Simulation summary

At the r²SCAN level, CoIrCuSi (F-43m) shows a states at the Fermi level per eV per atom of its element (Co 3d) of 0.38, a states at the Fermi level per eV per atom of its element (Ir 5d) of 0.25, a states at the Fermi level per eV per atom of its element (Cu 3d) of 0.14 and a states at the Fermi level per eV per atom of its element (Si 3p) of 0.13.
According to r²SCAN, Mn3Pd2Pt3 (Cmmm) has a states at the Fermi level per eV per atom of its element (Mn 3d) of 0.17, a states at the Fermi level per eV per atom of its element (Pd 4d) of 0.46 and a states at the Fermi level per eV per atom of its element (Pt 5d) of 0.56.